{"compound": "TiRuAgAl", "space_group": "I-4m2", "system": "(100) surface, 7.5 Å film", "method": "DFT (PBEsol)", "N(E) within ~0.2 eV of E_F [states/eV per atom]": 0.548}
{"compound": "YScAsTe", "space_group": "R3m, No. 160", "method": "optPBE-vdW", "N(E) within ~0.2 eV of E_F [states/eV per atom]": 0.562, "mean Fermi velocity ⟨v_F⟩ [10⁵ m/s]": 3.372}
{"compound": "C40 tantalum digermanide", "system": "(0001) slab, 6.7-Å-thick slab", "method": "DFT (PBEsol)", "N(E) within ~0.2 eV of E_F [states/eV per atom]": 0.683}
{"compound": "Hf2Zr3N5", "space_group": "I4/mmm", "method": "r²SCAN+SOC", "N(E) within ~0.2 eV of E_F [states/eV per atom]": 0.315}
{"compound": "Pt2Ni3Al5", "space_group": "P4/mmm", "system": "(101) surface, 5.8 Å film", "method": "r2SCAN meta-GGA", "remark": "doubtful", "N(E) within ~0.2 eV of E_F [states/eV per atom]": 0.521}
{"compound": "Rb2NaHgF6", "space_group": "I4/m, No. 87", "method": "HSE06 hybrid DFT", "N(E) within ~0.2 eV of E_F [states/eV per atom]": 0.508}
{"compound": "Mg5In2Sn2", "system": "(001) film, about 12 Å thick (on the ordered crystal's own axes), with Ga for the outermost In", "method": "HSE06 hybrid DFT", "remark": "doubtful", "N(E) within ~0.2 eV of E_F [states/eV per atom]": 0.317}
{"compound": "RbMoTeO6", "space_group": "P312, No. 149", "system": "(11-20) slab, 5.3-Å-thick slab", "method": "r2SCAN meta-GGA", "remark": "doubtful: the cell's symmetry or starting geometry may have kept it from a lower structure", "N(E) within ~0.2 eV of E_F [states/eV per atom]": 0.040}
{"compound": "HfNbCoSi2", "space_group": "C2/m, No. 12", "system": "(010) slab, 5.7-Å-thick slab", "method": "DFT (PBEsol)", "N(E) within ~0.2 eV of E_F [states/eV per atom]": 0.887}
{"compound": "Sr3Al2SnGe", "space_group": "Imm2, No. 44", "system": "(100) slab, 4.3-Å-thick slab", "method": "r2SCAN meta-GGA", "N(E) within ~0.2 eV of E_F [states/eV per atom]": 0.863}
{"compound": "ZrMoSi", "space_group": "Pnma, No. 62", "system": "(100) slab, 6.9-Å-thick slab", "method": "HISS", "N(E) within ~0.2 eV of E_F [states/eV per atom]": 0.455}
{"compound": "CuPtSb", "space_group": "Cmce, No. 64", "system": "(001) slab, 12.9-Å-thick slab", "method": "vdW-DF3-opt2", "N(E) within ~0.2 eV of E_F [states/eV per atom]": 0.508}